{"formula": "Cs3K3Te2SSe3", "sg": "R3", "xc": "HSE06", "formation energy [eV per atom]": -1.02}
{"formula": "Ca2LaNi", "sg": "P4mm", "xc": "r2SCAN", "formation energy [eV per atom]": -0.06}
{"formula": "Zn3SSeTe", "sg": "Imm2", "xc": "r2SCAN+D3(BJ)", "formation energy [eV per atom]": -0.76}
{"formula": "BaIn", "sg": "Cmcm", "xc": "PBEsol", "formation energy [eV per atom]": -0.47}
{"formula": "CsK3Ag4F12", "sg": "P422", "xc": "LDA", "remark": "doubtful: it includes the strain energy of another functional's geometry", "formation energy [eV per atom]": -2.03}
{"formula": "Pt3TiTeSe7", "sg": "Cm", "xc": "r2SCAN+D3(BJ)", "formation energy [eV per atom]": -0.59}
{"formula": "Ca2HgI4", "sg": "R-3m", "xc": "HSE06", "remark": "doubtful: it includes the strain energy of another functional's geometry", "formation energy [eV per atom]": -1.59}
{"formula": "Mn2Fe4MgZnN2", "sg": "I4/mmm", "xc": "r2SCAN", "formation energy [eV per atom]": -0.14}